* orthorhombic Cu3Co3La2 (space group Pmmm, no. 47), +2.4% (001) biaxial strain: LDA longest distance from Co to its first shell of neighbours 2.911 Å
* orthorhombic Co4Ru2MoW (space group Amm2, no. 38), +3% (001) biaxial strain: GGA-PBEsol longest distance from Co to its first shell of neighbours 2.699 Å, strain normal to the (001) plane -1.997 %
* W2CoPtP2 (space group Pmn21), -1% biaxial strain in the (001) plane: GGA-PBE longest distance from Co to its first shell of neighbours 2.183 Å, strain normal to the (001) plane 0.935 %
* orthorhombic PdCo3B2 (space group Fmm2, no. 42), +1.5% [001] uniaxial strain: GGA-PBEsol longest distance from Co to its first shell of neighbours 2.757 Å, mean transverse strain -0.563 %
* orthorhombic Ni3CoFe2B6 (space group Amm2, no. 38), -2.25% (010) biaxial strain: GGA-PBEsol longest distance from Co to its first shell of neighbours 2.132 Å, strain normal to the (010) plane 2.888 %
* orthorhombic Ni8CoFe3 (space group Pmmm, no. 47), -3.6% (001) biaxial strain: GGA-PBEsol longest distance from Co to its first shell of neighbours 2.474 Å, strain normal to the (001) plane 4.043 %
* Co2RuO4 (space group Imma): GGA-PBE longest distance from Co to its first shell of neighbours 1.959 Å
* monoclinic Co4GeSi3 (space group P2_1, no. 4), at 2.5 GPa: GGA-PBE longest distance from Co to its first shell of neighbours 2.807 Å, change in volume -1.189 %
* orthorhombic cobalt digermanide (space group Cmce, no. 64), -0.5% [010] uniaxial strain: GGA-PBEsol longest distance from Co to its first shell of neighbours 2.517 Å, mean transverse strain 0.140 %
* monoclinic NiCo3Si8 (space group C2/m, no. 12), +2.4% (100) biaxial strain: GGA-PBE longest distance from Co to its first shell of neighbours 2.362 Å, strain normal to the (100) plane -1.665 %
* orthorhombic NiCoGe2 (space group Pmc2_1, no. 26), -1% [010] uniaxial strain: LDA longest distance from Co to its first shell of neighbours 2.792 Å, mean transverse strain 0.331 %
* Ru3RhCo2Al6 (space group Cmmm): r²SCAN longest distance from Co to its first shell of neighbours 2.530 Å
* monoclinic Co2RhRu (space group Cm, no. 8), +1% (010) biaxial strain: GGA-PBE longest distance from Co to its first shell of neighbours 2.669 Å, strain normal to the (010) plane -0.737 %
* orthorhombic NiCo2Fe3 (space group Cmmm, no. 65): GGA-PBE longest distance from Co to its first shell of neighbours 3.022 Å
* orthorhombic Ni3CoB2 (space group Fmm2, no. 42), -3% [001] uniaxial strain: GGA-PBE longest distance from Co to its first shell of neighbours 2.720 Å, mean transverse strain 0.931 %
* monoclinic Cu2AgCo (space group C2/m, no. 12), +3% (001) biaxial strain: GGA-PBE longest distance from Co to its first shell of neighbours 2.733 Å, strain normal to the (001) plane -3.806 %
* monoclinic Co2VTiSi2 (space group P2_1/m, no. 11), -2% (001) biaxial strain: LDA longest distance from Co to its first shell of neighbours 2.291 Å, strain normal to the (001) plane 1.675 %
* orthorhombic Co3Rh (space group Pmm2, no. 25): GGA-PBE longest distance from Co to its first shell of neighbours 2.640 Å
* orthorhombic NiPd2Co2Fe5 (space group Amm2, no. 38), -1% [100] uniaxial strain: GGA-PBEsol longest distance from Co to its first shell of neighbours 2.865 Å, mean transverse strain 0.351 %
* monoclinic Co4NaKSe4 (space group C2/m, no. 12), +1.5% (001) biaxial strain: GGA-PBE longest distance from Co to its first shell of neighbours 2.366 Å, strain normal to the (001) plane -1.012 %
* orthorhombic Ni8CoFe2Mn (space group Pmm2, no. 25), -0.8% (010) biaxial strain: GGA-PBE longest distance from Co to its first shell of neighbours 2.553 Å, strain normal to the (010) plane 0.837 %
* orthorhombic Bi2In2Pd3Co3 (space group Pmm2, no. 25), +1% (010) biaxial strain: GGA-PBEsol longest distance from Co to its first shell of neighbours 2.928 Å, strain normal to the (010) plane -0.534 %
* orthorhombic Ni7PtCo2Fe2 (space group Pmm2, no. 25), +3% (001) biaxial strain: GGA-PBE longest distance from Co to its first shell of neighbours 2.621 Å, strain normal to the (001) plane -3.755 %
* RuCo5 (space group Amm2), -1.5% biaxial strain in the (100) plane: GGA-PBEsol longest distance from Co to its first shell of neighbours 2.523 Å, strain normal to the (100) plane 0.879 %
* orthorhombic Ni2CoMn (space group Pmmm, no. 47), +0.75% [010] uniaxial strain: GGA-PBE longest distance from Co to its first shell of neighbours 2.548 Å, mean transverse strain -0.297 %
* CoZrN2Cl (space group F222), +1.2% biaxial strain in the (001) plane: GGA-PBEsol longest distance from Co to its first shell of neighbours 1.776 Å, strain normal to the (001) plane -1.141 %
* orthorhombic CuCoSi2 (space group Pmc2_1, no. 26): GGA-PBEsol longest distance from Co to its first shell of neighbours 2.354 Å
* monoclinic Co2PtPdO4 (space group C2/m, no. 12), +1% (010) biaxial strain: LDA longest distance from Co to its first shell of neighbours 1.884 Å, strain normal to the (010) plane -0.839 %
* orthorhombic cobalt tetraphosphide (space group Immm, no. 71), at 6 GPa: GGA-PBEsol longest distance from Co to its first shell of neighbours 2.299 Å, change in volume -9.015 %
* monoclinic NiCoGeSi (space group P2_1, no. 4), +1.2% [010] uniaxial strain: GGA-PBE longest distance from Co to its first shell of neighbours 2.883 Å, mean transverse strain -0.387 %
* FeCoB2 (space group Pmn21), +1.5% biaxial strain in the (010) plane: GGA-PBEsol longest distance from Co to its first shell of neighbours 2.128 Å, strain normal to the (010) plane -1.721 %
* orthorhombic Co3Fe (space group Cmmm, no. 65): GGA-PBEsol longest distance from Co to its first shell of neighbours 2.478 Å